Calculated properties

[r2SCAN] ThPd2 [Cmcm]: mean atomic volume = 21 Å3/atom